Within r2SCAN, Ti on Mo's site in amorphous Mo2C (mean over sites) (remark: not checked against measurements; a learned potential made the glass) is found to have an E_f of the substitutional defect relative to bulk Ti and bulk Mo of -1.16 eV.
Fe on C's site in 4H-SiC in P63mc (4H polytype, quasi-cubic (k) C site, charge +2, 2 unpaired electrons, Fe relaxed off the site) was studied in PBEsol (partly with r2SCAN force constants) + T-matrix (remark: not checked against measurements; the defect's scattering is probably a little low; a charged defect's resonance can depend on the cell's size; leaves out scattering by the defect's spin or reorientation; from a small supercell, whose images affect the defect strongly; rough, as it relaxed to another structure than r2SCAN's; that move may be an artifact of one k-point; sensitive to a small gap between the defect's levels), where its first (lowest) phonon-scattering resonance frequency, from phase shifts, whether sharp or broad equals 3.5 THz.
a V_O+NH defect near the interface of a-Al2O3 on β-Ga2O3(-201) (1.1 Å into β-Ga2O3 from interface 1) was studied in HSE06 (remark: one site in one model; a metastable level; the passivant doesn't stay bonded at the defect; includes a wider rearrangement of the stack; this method missed its lab check), where its (+2/+1) charge transition level above the VBM of β-Ga2O3 equals 2.22 eV and its (+1/0) charge transition level above the VBM of β-Ga2O3 equals 1.07 eV.
Within transition-state theory on RPBE//r2SCAN+rVV10, the reaction O-H* + HfCl4 → O-HfCl3* + HCl (first ligand exchange) on Si(111), with one OH on each top Si atom (slab model with a 1.15 nm² lateral cell) (remark: r2SCAN+rVV10 missed its lab check on barriers) is found to have a log10 of the gas-surface reaction rate in s⁻¹ per free site at a reactant gas pressure of 1 Torr and 300 °C of -10.1 and a log10 of the gas-surface reaction rate in s⁻¹ per free site at a reactant gas pressure of 1 Torr and 400 °C of -8.7.
Within r2SCAN+rVV10//rev-vdW-DF2, MoO2F2(a) → MoOF2(a) + O(a) on the Mo(110) surface with a preadsorbed aluminum density of 14.3 atoms/nm² (slab area 1.12 × 10⁻¹⁴ cm² per cell) (remark: the same calculation in rev-vdW-DF2 missed its lab check on clean surfaces' barriers; an adsorbed state may be short-lived; it may split as it lands) is found to have an E_TS − E_IS, with the adsorbed reactant as initial state of 0.70 eV.
Within HISS, an As dangling bond (backed by one Al, one Ga and one In) with added S near the interface of Al2O3 on As-terminated In0.5Ga0.5As(001) (In0.5Ga0.5As side of interface 2 with Al2O3 (lower In0.5Ga0.5As(001) face, As-terminated), distance 0.8 Å) (remark: one site in one model; shallow levels aren't counted; a lower structure may be missing; the passivant also bonds to other atoms; a nearby site is lower; a lower state of another sort isn't counted) is found to have a charge state with minimum formation energy at the In0.5Ga0.5As VBM of 0.00 e and a stable charge q at the In0.5Ga0.5As conduction-band edge Fermi level position of -1 e.
A Mo atom (in ClMoO2; bonded to 2 O and Cl, and to Co of the surface) of the adsorbed product of the step MoO2Cl2 → MoO2Cl* + Cl* on bare Co(0001) (coverage 1.19 per nm²) was studied in RPBE ΔSCF on r2SCAN+rVV10 geometries (remark: not checked against measurements; the product may have lower forms; less sure for a transition metal in a compound), where its vacuum-referenced Mo 3d5/2 binding-energy shift (work function of the adsorbate-free surface added) vs. gas-phase MoO2Cl2 (Mo bonded to 2 O and 2 Cl) equals -5.13 eV.
Within harmonic transition-state theory on optB88-vdW//rev-vdW-DF2, the MoI(a) → Mo(a) + I(a) dissociation step on the Si-terminated Mo5Si3(110) facet (remark: the same calculation in rev-vdW-DF2 missed its lab check on barriers) is found to have a decadic logarithm of the forward rate coefficient in s⁻¹ at 200 °C of 0.5, a decadic logarithm of the forward rate coefficient in s⁻¹ at 300 °C of 2.6, a decadic logarithm of the forward rate coefficient in s⁻¹ at 400 °C of 4.1 and a 300 °C reverse rate constant per site at unit coverages, log10(k/s⁻¹) of 7.5.
Within r2SCAN on PBEsol geometries, randomly placed I atoms on Al sites in Al in Fm-3m (2.9 defects per 100 lattice sites) (remark: many defects may have changed form on relaxing; a cell changed shape, which a film might not allow) is found to have an estimated relative weight of Al states in the Fermi-level PDOS of 94 % and an estimated relative weight of I states in the Fermi-level PDOS of 6 %.
Within r2SCAN+rVV10, Ca/Hf co-substituted wurtzite AlN with cation-site fractions of 8.33% Ca and 8.33% Hf ((0001)-oriented film at +2% epitaxial strain, biaxial, one Al40Ca4Hf4N48 special quasirandom structure, uniform switching through the hexagonal layered (h-BN-type) phase) (remark: this method missed its lab check; real films switch at far lower fields) is found to have an ideal coercive field from the steepest point of the switching energy profile, forward of 23.4 MV/cm and an intrinsic coercive field from the maximum slope of the switching path, backward of 22.5 MV/cm.
Within r2SCAN molecular dynamics, one impact of a neutral 25 eV Ar atom on single-layer WS2 nanosheet (incidence along the surface normal, lateral distance 1.08 Å to an S at the top and 1.12 Å to a W 1.6 Å below the top, slab temperature 0 K) (remark: one trajectory, not a mean) is found to have a maximum depth d_max of Ar below the topmost host atom (negative above it) of -0.21 Å, a minimum projectile–S distance along the trajectory of 1.76 Å, a minimum projectile–W distance along the trajectory of 2.21 Å, a peak recoil kinetic energy of any single S atom in the slab of 4.49 eV and a peak recoil kinetic energy of any single W atom in the slab of 3.40 eV.
gaseous BiPh2 (name: diphenylbismuth) was studied in binary-encounter-Bethe (BEB) theory on G0W0 levels//ωB97X-D3(BJ) (remark: not checked against measurements), where its total EI cross section (8 eV) equals 0.206 Å², its total EI cross section (10 eV) equals 1.37 Å², its total EI cross section (12 eV) equals 3.77 Å², its total EI cross section (15 eV) equals 8.02 Å², its total EI cross section (20 eV) equals 15.4 Å² and its total EI cross section (30 eV) equals 25.5 Å².